- Nb6PdPt [Pm-3, No. 200]: r²SCAN+rVV10 width of the hyperbolic energy window 0.00 eV, C* value in CIELAB colour space 2, perceptual lightness L* 85, red–green coordinate a* -1, CIELAB b* -1, lowest of the three principal plasma energies 2.86 eV
- Ca4GeS5 [P21/m]: r²SCAN+rVV10 theoretical smallest direct gap 1.50 eV
- YNiPb [Pnma, No. 62]: r²SCAN, from the optical spectrum conduction-electron plasma energy 3.55 eV
- NiAlSi [F-43m, No. 216]: r²SCAN optical transmission window width above the lowest-energy plasmon 0.00 eV, width of the hyperbolic energy window 0.00 eV, C* value in CIELAB colour space 22, perceptual lightness L* 54, red–green coordinate a* 8, CIELAB b* -21